| Formula | Symmetry | Functional | HSE06 hydrogen interstitial migration energy for three-dimensional diffusion [eV] |
|---|---|---|---|
| Ca₂Ge₃O₈ | C2/m | a search for hops corrected in HSE06 (with a learned potential, which alone relaxed some or all structures) | 1.041 |